Task: estimate the ωB97X-D3(BJ) result for the gas-phase oxidative addition IrCp + H2 → IrH2Cp.
Answer: r(H···H) in the product, broken bond 2.08 Å, H–H Mayer bond order in the product (cleaved bond) 0.02, newly formed Ir–H bond distance in the product 1.61 Å, Mayer bond order (MBO) of the newly formed Ir–H bond in the product 0.92 and partial charge on the product's iridium atom (Hirshfeld scheme) 0.07 e

Q: What does ωB97X-D3(BJ) give for an intermediate species in the vapor-phase oxidative addition Co(CH2CHCH2)(CO)2 + H2 → CoH2(CH2CHCH2)(CO)2 (singlet, with both the old and the new bonds)?
A: The scissile H–H bond distance is 0.87 Å, the Mayer BO for the H-H bond that undergoes cleavage is 0.62 and the distance between the Co and H atoms that become bonded in the reaction is 1.61 Å.